First-principles data

Formula & Symmetry & Case & Theory & Remark & Formation enthalpy [eV] \\
\hline
Sr$_6$RhGa$_2$ & P31m & V$_{\mathrm{Ga}}^{0}$, supercell size: 27 atoms, reference: pure elements & optB88-vdW & doubtful: it includes the strain energy of another functional's geometry & 1.3 \\
Ti3Ta4SiC4 & P3m1 & neutral Ti vacancy (site 2 of 3), 48-atom cell, from the pure elements & optPBE-vdW & doubtful: it includes the strain energy of another functional's geometry & 4.2 \\
In$_2$AlP$_3$ & P2$_1$ & V$_{\mathrm{Al}}^{0}$, supercell size: 24 atoms, reference: pure elements & PET-OMat-S (machine-learned potential) & - & 3.9 \\
Pb3SnSeTe3 & Pmm2 & neutral Te interstitial, 32-atom cell, from the pure elements & DFT (PBEsol) & - & 1.6 \\
CsNa2YBr6 & R3 & neutral Br-on-Na antisite (site 2 of 2), 30-atom cell, from the pure elements & DFT (PBEsol) & - & 3.2 \\
NiAuIn$_4$ & P4/mmm & V$_{\mathrm{Au}}^{0}$, supercell size: 24 atoms, reference: pure elements & optPBE-vdW & - & 1.0 \\
GaAl$_4$P$_2$As$_3$ & R3m & V$_{\mathrm{As}}^{0}$ (site 3 of 3), supercell size: 70 atoms, reference: pure elements & HSE06 hybrid DFT & doubtful: it includes the strain energy of another functional's geometry & 4.2 \\
MgVCo$_2$ & P4/mmm & Co$_{\mathrm{V}}^{0}$, supercell size: 32 atoms, reference: pure elements & PET-OMat-S (machine-learned potential) & - & 0.9 \\
Ba$_2$SrNBi & P4/mmm & Li$_{\mathrm{i}}^{0}$, supercell size: 30 atoms, reference: pure elements & PET-OMat-S (machine-learned potential) & - & 0.8 \\
Ga$_7$As$_5$Sb$_2$ & P1 & V$_{\mathrm{Sb}}^{0}$ (site 2 of 2), supercell size: 28 atoms, reference: pure elements & TM & doubtful: it includes the strain energy of another functional's geometry & 2.7 \\
HfRuPdGa & I$\bar{4}$m2 & Ga$_{\mathrm{Pd}}^{0}$, supercell size: 32 atoms, reference: pure elements & r²SCAN+SOC & doubtful: it includes the strain energy of another functional's geometry & 1.8 \\
Y$_2$Ni$_4$ZnAs$_3$ & P$\bar{4}$m2 & V$_{\mathrm{Ni}}^{0}$ (site 2 of 3), supercell size: 30 atoms, reference: pure elements & HSE06 hybrid DFT & doubtful: it includes the strain energy of another functional's geometry & 0.8 \\